First-principles data

We ran DFT-r2SCAN on interstitial Os (Os_i) diffusion in iridium oxide (P42/mnm, no. 136) (remark: a structure wasn't relaxed in its final electronic state) and found that its q_Bader(Os) at the transition state is 1.38 e, its transition-state osmium magnetic moment is 0 Bohr magnetons, its relaxation volume ΔV_rel at the transition state is 14.4 Å3, its minimum Os-O distance at the transition state is 1.99 angstrom and its minimum Os-Ir distance at the transition state is 2.46 angstrom.
We ran DFT-r2SCAN on Os on Si's site in Ti3SiC2 (P63/mmc) and found that its partial charge on osmium from Bader analysis is -1.58 e, its atomic magnetic moment of osmium is 0 Bohr magnetons, its trace of the relaxation volume tensor is 6.6 Å3, its minimum Os-Si distance is 2.70 angstrom and its minimum Os-Ti distance is 2.76 angstrom.
We ran DFT-r2SCAN on a substitutional Os impurity at the Al site in purple plague (Fm-3m, no. 225) and found that its partial charge on osmium from Bader analysis is -0.47 e, its atomic magnetic moment of osmium is 0 Bohr magnetons, its trace of the relaxation volume tensor is -1.0 Å3, its minimum Os-Au distance is 2.65 angstrom and its minimum Os-Al distance is 2.94 angstrom.
When a substitutional Os impurity at the Mo site in molybdenum mononitride (Pnma, no. 62) is calculated with DFT-r2SCAN, the partial charge on osmium from Bader analysis is 1.07 e, the atomic magnetic moment of osmium is 0 Bohr magnetons, the trace of the relaxation volume tensor is -0.4 Å3, the minimum Os-N distance is 2.15 angstrom and the minimum Os-Mo distance is 2.70 angstrom.